{"formula": "RhTeBr", "case": "sulfur substitutional on bromine in a sheet, 1 out of 12", "xc": "r2SCAN", "remark": "doubtful", "VBM depth below vacuum [eV]": 5.56}
{"formula": "ZnMoN2", "sg": "P63/mmc", "case": "(11-20) surface, 7.2 Å film", "xc": "HISS", "VBM depth below vacuum [eV]": 4.47}